{"formula": "Sr2NH", "sg": "No. 164", "xc": "r²SCAN", "energy of formation [eV per atom]": -0.72}
{"formula": "Mg2Co3In", "sg": "No. 65", "xc": "PET-OMat-S (machine-learned potential)", "energy of formation [eV per atom]": 0.16}
{"formula": "Ag2HgSiS2Se2", "sg": "No. 5", "xc": "PBEsol+D3(BJ)", "remark": "doubtful: it includes the strain energy of another functional's geometry", "energy of formation [eV per atom]": -0.26}
{"formula": "YSn3Sb4", "sg": "No. 221", "xc": "PET-OMAD-S (machine-learned potential)", "energy of formation [eV per atom]": -0.25}
{"formula": "RuGa2Al6", "sg": "No. 189", "xc": "PET-OMat-S (machine-learned potential)", "energy of formation [eV per atom]": -0.21}
{"formula": "HfPtNiCu", "sg": "No. 47", "xc": "mBEEF", "energy of formation [eV per atom]": -0.58}
{"formula": "Al2Ga2GeSb2Te", "sg": "No. 5", "xc": "GGA-PBEsol", "energy of formation [eV per atom]": -0.13}
{"formula": "Zr3S5Se", "sg": "No. 8", "xc": "r²SCAN+D3(BJ)", "energy of formation [eV per atom]": -1.83}